Ruddlesden-Popper SrLa2Al2O7 (I4/mmm) by HSE -> computed band gap 4.4 eV
In1 Mo3 S3 (P63/m, No. 176) by r²SCAN -> ΔEf -0.6 eV atom⁻¹
I3 Nb1 Se1 (P2/c, No. 13) by r²SCAN+rVV10 -> net magnetization 0.0 μB per atom
F8 Sc2 Sn1 (Cmc21, No. 36) by r²SCAN+rVV10 -> shear elastic modulus 21 GPa, Young's modulus (Y) 51 GPa